{"formula": "hydroxylated anatase TiO2(001), with 4.7 terminal OH per nm²", "case": "surface O atom (bonded to 2 Ti, and to Ti of the adsorbate; 1.1 Å below the adsorbate-free surface's top heavy atom) beside the adsorbed product of the step O-H* + Ti(OMe)4 → O-Ti(OMe)3* + MeOH, coverage 0.78 per nm²", "xc": "r2SCAN+rVV10", "remark": "the real surface's full reconstruction is left out; the product may have lower forms", "shortest O–Ti bond length [Å]": 1.96, "longest O–Ti bond [Å]": 2.37, "O–Ti bond length to the adsorbate [Å]": 1.88}